{"formula": "bare Ru(0001) against SiOCH (modelled by methylated amorphous SiO2 with 2.8 Si-CH3 and 1.4 OH per nm²)", "case": "initial uptake of (2,4-dimethylpentadienyl)(ethylcyclopentadienyl)ruthenium after the inhibitor bis(dimethylamino)dimethylsilane (100 Pa; a layer with a one-molecule gap in each cell wherever it stays, which leaves SiOCH with none), P_prec = 10 Pa", "xc": "transition-state theory on optB88-vdW//r²SCAN+rVV10 (no better than guessing on published processes)", "remark": "r2SCAN+rVV10 missed its lab check on sticking probabilities; first steps on ideal surfaces, not a film's selectivity; one patch of a glass that a learned potential made; the slab may have a lower form; this approach missed its lab check on selectivity; uptake on Ru(0001) may be too high; uptake on SiOCH may be too low", "base-10 logarithm of the uptake rate on Ru(0001) relative to SiOCH at 250 °C": 7.7, "base-10 logarithm of the uptake rate on Ru(0001) relative to SiOCH at 350 °C": 6.8}